the gas-phase ligand exchange SnH3(CH3) + SiH4 → SnH4 + SiH3CH3 by transition-state theory with Eckart tunneling on ωB97M-V//ωB97X-D3(BJ) (remark: not checked against measurements) → decadic logarithm of the reaction rate constant in cm³ per molecule per second at 100 °C in the high-pressure limit -51.5, decadic logarithm of the reaction rate constant in cm³ per molecule per second at 200 °C in the high-pressure limit -43.3, decadic logarithm of the reaction rate constant in cm³ per molecule per second at 300 °C in the high-pressure limit -38.0, decadic logarithm of the reaction rate constant in cm³ per molecule per second at 400 °C in the high-pressure limit -34.2
the gas-phase protolysis WO(NH2)3Cl + NH3 → WO(NH2)4 + HCl by transition-state theory with Eckart tunneling on PW6B95-D3(BJ)//ωB97X-D3(BJ) (remark: the same calculation in ωB97M-V missed its lab check on rates) → decadic logarithm of the reaction rate constant in cm³ per molecule per second at 100 °C in the high-pressure limit -23.5, decadic logarithm of the reaction rate constant in cm³ per molecule per second at 200 °C in the high-pressure limit -21.0, decadic logarithm of the reaction rate constant in cm³ per molecule per second at 300 °C in the high-pressure limit -19.5, decadic logarithm of the reaction rate constant in cm³ per molecule per second at 400 °C in the high-pressure limit -18.5
gas-phase abstraction Pt(CH3)3Cp + NH2 → Pt(CH2)(CH3)2Cp + NH3 by transition-state theory with Eckart tunneling on PBE0-D3(BJ)//ωB97X-D3(BJ) (remark: not checked against measurements) → decadic logarithm of the reaction rate constant in cm³ per molecule per second at 100 °C in the high-pressure limit -14.4, decadic logarithm of the reaction rate constant in cm³ per molecule per second at 200 °C in the high-pressure limit -14.2, decadic logarithm of the reaction rate constant in cm³ per molecule per second at 300 °C in the high-pressure limit -14.1, decadic logarithm of the reaction rate constant in cm³ per molecule per second at 400 °C in the high-pressure limit -13.9
gas-phase protolysis Pt(MeCp)(CH3)3 + HBr → Pt(MeCp)(CH3)2Br + CH4 by transition-state theory with Eckart tunneling on ωB97M-V//ωB97X-D3(BJ) (remark: this method missed its lab check on rates) → decadic logarithm of the reaction rate constant in cm³ per molecule per second at 100 °C in the high-pressure limit -27.0, decadic logarithm of the reaction rate constant in cm³ per molecule per second at 200 °C in the high-pressure limit -24.2, decadic logarithm of the reaction rate constant in cm³ per molecule per second at 300 °C in the high-pressure limit -22.4, decadic logarithm of the reaction rate constant in cm³ per molecule per second at 400 °C in the high-pressure limit -21.1
gas-phase formation of Ru(OOH)F₄ and HF from RuF₅ and H₂O₂ by protonolysis by transition-state theory with Eckart tunneling on ωB97M-V//ωB97X-D3(BJ) (ωB97X-V for some structures) (remark: this method missed its lab check on rates; overstated, as the saddle lies below the reactants) → decadic logarithm of the reaction rate constant in cm³ per molecule per second at 100 °C in the high-pressure limit -9.5, decadic logarithm of the reaction rate constant in cm³ per molecule per second at 200 °C in the high-pressure limit -9.8, decadic logarithm of the reaction rate constant in cm³ per molecule per second at 300 °C in the high-pressure limit -10.3, decadic logarithm of the reaction rate constant in cm³ per molecule per second at 400 °C in the high-pressure limit -10.7
Cu(acac) + CH$_3$CH$_2$I → Cu(C$_2$H$_5$)(acac)I (oxidative addition, gas phase), acac: acetylacetonate by transition-state theory with Eckart tunneling on ωB97M-V//ωB97X-D3(BJ) (remark: this method missed its lab check on rates; overstated, as the saddle lies below the reactants; may be far slower at low pressure; backside and radical paths weren't searched) → decadic logarithm of the reaction rate constant in cm³ per molecule per second at 100 °C in the high-pressure limit -12.0, decadic logarithm of the reaction rate constant in cm³ per molecule per second at 200 °C in the high-pressure limit -12.6, decadic logarithm of the reaction rate constant in cm³ per molecule per second at 300 °C in the high-pressure limit -12.9, decadic logarithm of the reaction rate constant in cm³ per molecule per second at 400 °C in the high-pressure limit -13.2
the gas-phase protolysis RuOClF3 + HCl → RuOCl2F2 + HF by transition-state theory with Eckart tunneling on CCSD(T)//ωB97X-D3(BJ) (remark: the same calculation in ωB97M-V missed its lab check on rates; its basis overbinds saddles with such heavy atoms, so the barrier is probably too low) → decadic logarithm of the reaction rate constant in cm³ per molecule per second at 100 °C in the high-pressure limit -18.2, decadic logarithm of the reaction rate constant in cm³ per molecule per second at 200 °C in the high-pressure limit -17.2, decadic logarithm of the reaction rate constant in cm³ per molecule per second at 300 °C in the high-pressure limit -16.5, decadic logarithm of the reaction rate constant in cm³ per molecule per second at 400 °C in the high-pressure limit -16.0
gas-phase formation of W(OH)₃Cl₂ and HCl from W(OH)₂Cl₃ and H₂O by protonolysis by transition-state theory with Eckart tunneling on PW6B95-D3(BJ)//ωB97X-D3(BJ) (remark: the same calculation in ωB97M-V missed its lab check on rates; strong spin-orbit coupling is left out) → decadic logarithm of the reaction rate constant in cm³ per molecule per second at 100 °C in the high-pressure limit -15.9, decadic logarithm of the reaction rate constant in cm³ per molecule per second at 200 °C in the high-pressure limit -15.5, decadic logarithm of the reaction rate constant in cm³ per molecule per second at 300 °C in the high-pressure limit -15.2, decadic logarithm of the reaction rate constant in cm³ per molecule per second at 400 °C in the high-pressure limit -14.9
the gas-phase protolysis SiCl4 + (CH3)2NNH2 → SiCl3NHN(CH3)2 + HCl by transition-state theory with Eckart tunneling on r2SCAN-D4//ωB97X-D3(BJ) (remark: the same calculation in ωB97M-V missed its lab check on rates) → decadic logarithm of the reaction rate constant in cm³ per molecule per second at 100 °C in the high-pressure limit -24.0, decadic logarithm of the reaction rate constant in cm³ per molecule per second at 200 °C in the high-pressure limit -22.1, decadic logarithm of the reaction rate constant in cm³ per molecule per second at 300 °C in the high-pressure limit -20.9, decadic logarithm of the reaction rate constant in cm³ per molecule per second at 400 °C in the high-pressure limit -20.0
gas-phase abstraction Pt(acac)2 + O → Pt(CH$_3$C(O)CHC(CH$_2$)O)(acac) + OH, acac: acetylacetonate by transition-state theory with Eckart tunneling on PW6B95-D3(BJ)//ωB97X-D3(BJ) (remark: not checked against measurements) → decadic logarithm of the reaction rate constant in cm³ per molecule per second at 100 °C in the high-pressure limit -12.4, decadic logarithm of the reaction rate constant in cm³ per molecule per second at 200 °C in the high-pressure limit -12.2, decadic logarithm of the reaction rate constant in cm³ per molecule per second at 300 °C in the high-pressure limit -12.1, decadic logarithm of the reaction rate constant in cm³ per molecule per second at 400 °C in the high-pressure limit -11.9
Al(C$_2$H$_4$)(C$_2$H$_5$)$_2$ + CHF$_3$ abstraction channel of the gas-phase Al(C$_2$H$_5$)$_3$ + CF$_3$ reaction by transition-state theory with Eckart tunneling on r2SCAN-D4//ωB97X-D3(BJ) → decadic logarithm of the reaction rate constant in cm³ per molecule per second at 100 °C in the high-pressure limit -14.5, decadic logarithm of the reaction rate constant in cm³ per molecule per second at 200 °C in the high-pressure limit -14.5, decadic logarithm of the reaction rate constant in cm³ per molecule per second at 300 °C in the high-pressure limit -14.5, decadic logarithm of the reaction rate constant in cm³ per molecule per second at 400 °C in the high-pressure limit -14.4
gas-phase protolysis Pt(CH3O)(MeCp)(CH3)2 + CH3OH → Pt(CH3O)2(MeCp)(CH3) + CH4 by transition-state theory with Eckart tunneling on PW6B95-D3(BJ)//ωB97X-D3(BJ) (remark: the same calculation in ωB97M-V missed its lab check on rates; part of the path wasn't followed, so the barrier may be higher) → decadic logarithm of the reaction rate constant in cm³ per molecule per second at 100 °C in the high-pressure limit -37.7, decadic logarithm of the reaction rate constant in cm³ per molecule per second at 200 °C in the high-pressure limit -32.8, decadic logarithm of the reaction rate constant in cm³ per molecule per second at 300 °C in the high-pressure limit -29.6, decadic logarithm of the reaction rate constant in cm³ per molecule per second at 400 °C in the high-pressure limit -27.3
the gas-phase protolysis InH2F + H2 → InH3 + HF by transition-state theory with Eckart tunneling on ωB97M-V//ωB97X-D3(BJ) (remark: this method missed its lab check on rates) → decadic logarithm of the reaction rate constant in cm³ per molecule per second at 100 °C in the high-pressure limit -22.8, decadic logarithm of the reaction rate constant in cm³ per molecule per second at 200 °C in the high-pressure limit -20.5, decadic logarithm of the reaction rate constant in cm³ per molecule per second at 300 °C in the high-pressure limit -19.0, decadic logarithm of the reaction rate constant in cm³ per molecule per second at 400 °C in the high-pressure limit -17.9
protonolysis reaction Si(CH$_3$)$_3$(OCH$_3$)(g) + CH$_3$OH(g) → Si(CH$_3$)$_2$(OCH$_3$)$_2$(g) + CH$_4$(g) by transition-state theory with Eckart tunneling on CCSD(T)//ωB97X-D3(BJ) (remark: the same calculation in ωB97M-V missed its lab check on rates) → decadic logarithm of the reaction rate constant in cm³ per molecule per second at 100 °C in the high-pressure limit -38.5, decadic logarithm of the reaction rate constant in cm³ per molecule per second at 200 °C in the high-pressure limit -33.6, decadic logarithm of the reaction rate constant in cm³ per molecule per second at 300 °C in the high-pressure limit -30.3, decadic logarithm of the reaction rate constant in cm³ per molecule per second at 400 °C in the high-pressure limit -28.0
the gas-phase insertion SiH(N(CH3)2)3 + GeH2 → CH3N(CH3)Si(GeH3)(N(CH3)2)N(CH3)CH3 by transition-state theory with Eckart tunneling on PBE0-D3(BJ)//ωB97X-D3(BJ) (remark: the same calculation in ωB97M-V missed its lab check on rates; overstated, as the saddle lies below the reactants; may be far slower at low pressure) → decadic logarithm of the reaction rate constant in cm³ per molecule per second at 100 °C in the high-pressure limit -9.5, decadic logarithm of the reaction rate constant in cm³ per molecule per second at 200 °C in the high-pressure limit -9.6, decadic logarithm of the reaction rate constant in cm³ per molecule per second at 300 °C in the high-pressure limit -10.0, decadic logarithm of the reaction rate constant in cm³ per molecule per second at 400 °C in the high-pressure limit -10.6
the gas-phase ligand exchange Ga(CH3)3 + GeH4 → GaH(CH3)2 + GeH3CH3 by transition-state theory with Eckart tunneling on PW6B95-D3(BJ)//ωB97X-D3(BJ) (remark: not checked against measurements) → decadic logarithm of the reaction rate constant in cm³ per molecule per second at 100 °C in the high-pressure limit -32.5, decadic logarithm of the reaction rate constant in cm³ per molecule per second at 200 °C in the high-pressure limit -28.5, decadic logarithm of the reaction rate constant in cm³ per molecule per second at 300 °C in the high-pressure limit -25.8, decadic logarithm of the reaction rate constant in cm³ per molecule per second at 400 °C in the high-pressure limit -24.0